Simulation summary

GGA-PBEsol run on ordered In0.6Al0.4P0.8As0.2 in #8, mercury on the indium site (site 2 of 3), 1 in 9 finished: computed largest Eg near the Fermi energy = 1.012 eV, computed energy gap between occupied and unoccupied states = 0.000 eV